DFT results

Calculations on the (100) surface of MgCd4S5 (I-4m2) (film thickness 6.2 Å) with PET-OMat-S+D3(BJ) (machine-learned potential) yield a surface energy of 0.6 J/m².
With r2SCAN+SOC, we obtain for the (101) surface of RhSn2 (I4/mcm) (4.2 Å film) a surface energy of 0.9 J/m².
With DFT (PBEsol), we obtain for the (10-10) surface of wurtzite BP (P63mc) (8.3 Å film) a surface energy of 1.7 J/m².
Calculations on the (11-20) surface of BaVF6 (R-3) (film thickness 7.4 Å) with r2SCAN meta-GGA yield a surface energy of 0.2 J/m².
Calculations on the (110) surface of V10Co (C2/m) (film thickness 7.7 Å) with DFT-LDA (remark: doubtful: it includes the strain energy of another functional's geometry) yield a surface energy of 3.2 J/m².
With HSE06 hybrid DFT, we obtain for the (100) surface of MnNi5 (Cmmm) (film thickness 3.5 Å) (remark: doubtful: it includes the strain energy of another functional's geometry) a surface energy of 1.6 J/m².
With r2SCAN meta-GGA, we obtain for the (100) surface of TiNi5Cu2 (I4/mmm) (film thickness 9.0 Å) a surface energy of 2.4 J/m².
Calculations on the (100) surface of Pd2AuAg2In2 (C2/m) (13.7 Å film) with r2SCAN meta-GGA yield a surface energy of 1.0 J/m².
Calculations on the (11-20) surface of Ni2AgCuIn2 (P3m1) (film thickness 8.7 Å) with TM (remark: doubtful: it includes the strain energy of another functional's geometry) yield a surface energy of 1.4 J/m².
Calculations on the (11-20) surface of PbSnSe2 (R-3m) (film thickness 4.3 Å) with HISS (remark: doubtful: it includes the strain energy of another functional's geometry) yield a surface energy of 0.1 J/m².
Calculations on the (100) surface of SrCa2Ga2 (I4/mmm) (12.1 Å film) with HSE06 hybrid DFT (remark: doubtful: it includes the strain energy of another functional's geometry) yield a surface energy of 0.5 J/m².
Calculations on the (001) surface of rock-salt SrS (film thickness 17.9 Å) with r2SCAN meta-GGA yield a surface energy of 0.5 J/m².
Calculations on the (010) surface of GaNbO4 (Pnc2) (9.3 Å film) with WC (remark: doubtful: it includes the strain energy of another functional's geometry) yield a surface energy of 1.6 J/m².
With SevenNet-l3i5 (machine-learned potential), we obtain for the (10-10) surface of Sc6PdSi2 (P-62m) (film thickness 18.9 Å) a surface energy of 0.9 J/m².
Calculations on the (11-20) surface of Co2AuCu3Sn6 (P312) (film thickness 3.5 Å) with DFT (PBEsol) yield a surface energy of 1.0 J/m².
Calculations on the (001) surface of UPO4Cl (Cmcm) (film thickness 3.5 Å) with DFT (PBEsol) yield a surface energy of 0.7 J/m².